First-principles data

CuV₂O₆ in P1̄, triclinic, temperature: 300 by PBEsol (remark: without scattering by spins) → lattice thermal conductivity along the most conductive direction at 300 K from the Boltzmann transport equation with PBEsol 4.63 W/mK, orientation-averaged κ_ph at 300 K with all elements monoisotopic, from PBEsol Boltzmann transport 3.29 W/mK, a-axis lattice thermal conductivity at 300 K (BTE, PBEsol) 4.37 W/mK, BTE-calculated LTC parallel to the b axis at 300 K using the PBEsol functional 3.18 W/mK, phonon contribution to the thermal conductivity along c at 300 K (Peierls–Boltzmann equation, GGA-PBEsol) 2.89 W/mK
calcite-type GaBO₃, temperature: 300, grain: 20 by PBEsol → lattice thermal conductivity along the most conductive direction at 300 K from the Boltzmann transport equation with PBEsol 16.48 W/mK, orientation-averaged κ_ph at 300 K with all elements monoisotopic, from PBEsol Boltzmann transport 16.33 W/mK, 4ph share of the total scattering rate of heat-carrying phonons in a PBEsol phonon BTE calculation at 300 K 3.0 %, MFP above which phonons contribute half of κ_L at 300 K from the Boltzmann transport equation with PBEsol 36.1 nm, a-axis lattice thermal conductivity at 300 K (BTE, PBEsol) 15.86 W/mK, BTE-calculated LTC parallel to the b axis at 300 K using the PBEsol functional 15.86 W/mK
ZnBe₃Se₄ in P4̄3m, cubic, temperature: 300 by PBEsol → lattice thermal conductivity along the most conductive direction at 300 K from the Boltzmann transport equation with PBEsol 29.21 W/mK, orientation-averaged κ_ph at 300 K with all elements monoisotopic, from PBEsol Boltzmann transport 33.62 W/mK, 4ph share of the total scattering rate of heat-carrying phonons in a PBEsol phonon BTE calculation at 300 K 7.4 %, MFP above which phonons contribute half of κ_L at 300 K from the Boltzmann transport equation with PBEsol 165.2 nm, a-axis lattice thermal conductivity at 300 K (BTE, PBEsol) 29.21 W/mK, BTE-calculated LTC parallel to the b axis at 300 K using the PBEsol functional 29.21 W/mK
half-Heusler TiPtGe, temperature: 300 by PBEsol → lattice thermal conductivity along the most conductive direction at 300 K from the Boltzmann transport equation with PBEsol 27.53 W/mK, orientation-averaged κ_ph at 300 K with all elements monoisotopic, from PBEsol Boltzmann transport 28.29 W/mK, 4ph share of the total scattering rate of heat-carrying phonons in a PBEsol phonon BTE calculation at 300 K 3.2 %, MFP above which phonons contribute half of κ_L at 300 K from the Boltzmann transport equation with PBEsol 174.9 nm, a-axis lattice thermal conductivity at 300 K (BTE, PBEsol) 27.53 W/mK, BTE-calculated LTC parallel to the b axis at 300 K using the PBEsol functional 27.53 W/mK
BaZnCl₄ in Pbcn, orthorhombic, temperature: 300 by PBEsol → lattice thermal conductivity along the most conductive direction at 300 K from the Boltzmann transport equation with PBEsol 0.85 W/mK, orientation-averaged κ_ph at 300 K with all elements monoisotopic, from PBEsol Boltzmann transport 0.69 W/mK, 4ph share of the total scattering rate of heat-carrying phonons in a PBEsol phonon BTE calculation at 300 K 20.0 %, MFP above which phonons contribute half of κ_L at 300 K from the Boltzmann transport equation with PBEsol 13.5 nm, a-axis lattice thermal conductivity at 300 K (BTE, PBEsol) 0.85 W/mK, BTE-calculated LTC parallel to the b axis at 300 K using the PBEsol functional 0.65 W/mK